First-principles data

| Formula | System | Method | Remark | Bond dissociation energy at 0 K [eV] |
|---|---|---|---|---|
| HfCl3(NCO) → HfCl3 + NCO (gas phase) | - | PBE0-D3(BJ)//ωB97X-D3(BJ) | not checked against measurements | 5.40 |
| gas-phase dissociation c-C4H6F2 → C4H6F (SMILES F[C]1CCC1) + F | parent molecule: 1,1-difluorocyclobutane | PBE0-D3(BJ)//ωB97X-D3(BJ) | not checked against measurements | 5.07 |